Simulation summary

* InGaZnO4 in the amorphous state, 10 O atoms (those within 4 Å of the defect) at an O vacancy (charge +2; the missing O was bonded to 2 In and 2 Ga; nearest metals In at 2.2 Å, Ga at 2.3 Å, Ga at 2.4 Å, In at 2.7 Å and Ga at 3.3 Å): DFT (r2SCAN) (remark: not checked against measurements; a learned potential made the glass; without the cell's charged background, about 0.2 eV higher per unit of positive charge) mean initial-state O 1s binding-energy shift (relative to the same atoms without the defect) 0.31 eV
* amorphous mixed oxide of indium, gallium and zinc in the atomic proportions 3:1:2, 12 O atoms (those within 4 Å of the defect) at an O vacancy (charge +2; the missing O was bonded to 4 In; nearest metals In at 2.3 Å, In at 2.4 Å, In at 2.5 Å, In at 2.6 Å and Ga at 3.5 Å): DFT (r2SCAN) (remark: not checked against measurements; a learned potential made the glass; without the cell's charged background, about 0.2 eV higher per unit of positive charge) mean initial-state O 1s binding-energy shift (relative to the same atoms without the defect) 0.38 eV
* amorphous indium gallium oxide with an atomic In:Ga ratio of 2:1, 14 O atoms (those within 4 Å of the defect) at an O vacancy holding one H (charge -1; as H on metal; the missing O was bonded to 2 In and 2 Ga; nearest metals In at 1.6 Å, In at 2.0 Å, Ga at 2.2 Å, Ga at 3.0 Å and Ga at 3.3 Å): DFT (r2SCAN) (remark: not checked against measurements; a learned potential made the glass; it may ionize in a larger cell; metals trap two of the electrons, and in HSE06 such forms are almost never as stable as charge +1; includes a lasting rearrangement of the glass; without the cell's charged background, about 0.2 eV higher per unit of positive charge) mean initial-state O 1s binding-energy shift (relative to the same atoms without the defect) -0.14 eV
* amorphous In-Ga-Zn oxide (In:Ga:Zn = 10:1:1), 10 non-hydroxyl O atoms (those within 4 Å of the defect) at interstitial H (charge -1; as a hydroxyl; nearest metals In at 2.6 Å, In at 2.6 Å, In at 2.8 Å, In at 2.9 Å and Zn at 2.9 Å): DFT (r2SCAN) (remark: not checked against measurements; a learned potential made the glass; metals trap two of the electrons, and in HSE06 such forms are almost never as stable as charge +1; includes a lasting rearrangement of the glass; without the cell's charged background, about 0.2 eV higher per unit of positive charge) mean initial-state O 1s binding-energy shift (relative to the same atoms without the defect) -0.08 eV
* amorphous mixed oxide of indium, gallium and zinc in the atomic proportions 3:2:1, 14 O atoms (those within 4 Å of the defect) at an O vacancy holding one H (charge -1; as H on metal; the missing O was bonded to 1 In, 1 Ga and 1 Zn; nearest metals In at 1.9 Å, Ga at 2.0 Å, Zn at 2.4 Å, In at 2.5 Å and Ga at 3.0 Å): DFT (r2SCAN) (remark: not checked against measurements; a learned potential made the glass; it may ionize in a larger cell; metals trap two of the electrons, and in HSE06 such forms are almost never as stable as charge +1; includes a lasting rearrangement of the glass; without the cell's charged background, about 0.2 eV higher per unit of positive charge) mean initial-state O 1s binding-energy shift (relative to the same atoms without the defect) 0.08 eV
* amorphous mixed oxide of indium, gallium and zinc in the atomic proportions 1:3:6, 12 O atoms (those within 4 Å of the defect) at an O vacancy holding one H (charge +1; as H on metal; the missing O was bonded to 1 Ga and 3 Zn; nearest metals Ga at 1.8 Å, Zn at 2.0 Å, Zn at 2.3 Å, Zn at 2.8 Å and Ga at 3.4 Å): DFT (r2SCAN) (remark: not checked against measurements; a learned potential made the glass; without the cell's charged background, about 0.2 eV higher per unit of positive charge) mean initial-state O 1s binding-energy shift (relative to the same atoms without the defect) 0.11 eV
* amorphous indium gallium oxide with an atomic In:Ga ratio of 1:1, 12 O atoms (those within 4 Å of the defect) at an O vacancy (charge +2; the missing O was bonded to 1 In and 2 Ga; nearest metals In at 2.2 Å, Ga at 2.4 Å, Ga at 2.8 Å, In at 2.9 Å and In at 3.4 Å): DFT (r2SCAN) (remark: not checked against measurements; a learned potential made the glass; includes a lasting rearrangement of the glass; without the cell's charged background, about 0.2 eV higher per unit of positive charge) mean initial-state O 1s binding-energy shift (relative to the same atoms without the defect) 0.20 eV
* amorphous gallium zinc oxide with an atomic Ga:Zn ratio of 5:1, 13 O atoms (those within 4 Å of the defect) at interstitial H (charge -1; as H on metal; nearest metals Zn at 1.7 Å, Ga at 1.7 Å, Zn at 2.5 Å, Ga at 2.9 Å and Ga at 3.1 Å): DFT (r2SCAN) (remark: not checked against measurements; a learned potential made the glass; usually not the lowest form at this charge; without the cell's charged background, about 0.2 eV higher per unit of positive charge) mean initial-state O 1s binding-energy shift (relative to the same atoms without the defect) -0.18 eV
* amorphous mixed oxide of indium, gallium and zinc in the atomic proportions 2:3:1, 13 O atoms (those within 4 Å of the defect) at interstitial H (charge -1; as H on metal; nearest metals In at 1.9 Å, In at 1.9 Å, In at 2.8 Å, Ga at 3.0 Å and Ga at 3.1 Å): DFT (r2SCAN) (remark: not checked against measurements; a learned potential made the glass; usually not the lowest form at this charge; includes a lasting rearrangement of the glass; without the cell's charged background, about 0.2 eV higher per unit of positive charge) mean initial-state O 1s binding-energy shift (relative to the same atoms without the defect) -0.17 eV
* amorphous indium gallium oxide with an atomic In:Ga ratio of 1:5, 13 non-hydroxyl O atoms (those within 4 Å of the defect) at interstitial H (charge +1; as a hydroxyl; nearest metals Ga at 2.4 Å, Ga at 2.5 Å, Ga at 2.7 Å, Ga at 2.7 Å and In at 3.5 Å): DFT (r2SCAN) (remark: not checked against measurements; a learned potential made the glass; includes a lasting rearrangement of the glass; without the cell's charged background, about 0.2 eV higher per unit of positive charge) mean initial-state O 1s binding-energy shift (relative to the same atoms without the defect) -0.02 eV
* amorphous In-Zn oxide (In:Zn = 1:1), 16 non-hydroxyl O atoms (those within 4 Å of the defect) at an O vacancy holding two H (charge +2; as one H on metal and a hydroxyl; the missing O was bonded to 3 In; nearest metals In at 1.9 Å, In at 2.3 Å, In at 2.7 Å, Zn at 3.3 Å and Zn at 3.4 Å): DFT (r2SCAN) (remark: not checked against measurements; a learned potential made the glass; includes a lasting rearrangement of the glass; without the cell's charged background, about 0.2 eV higher per unit of positive charge) mean initial-state O 1s binding-energy shift (relative to the same atoms without the defect) 0.04 eV